DFT results

At the r²SCAN level, Ba2Gd(CO3)2F3 (space group Pbcn) (at 600 K) shows a lattice thermal conductivity of 0.94 W/(m K), an isotopically pure lattice thermal conductivity of 0.95 W/(m K), a lattice thermal conductivity in 100 nm grains of 0.88 W/(m K), a lattice thermal diffusivity of 0.37 mm²/s, an isochoric heat capacity of 2.57 MJ/(m³ K) and a heat capacity weighted anharmonic linewidth percent of frequency of 7.2.